Computed values

| crystal | case | method | specific surface energy [J m-2] |
|---|---|---|---|
| paratellurite (TeO2) | (101) face, 4.1 Å film | SevenNet-l3i5 (machine-learned potential) | 0.2 |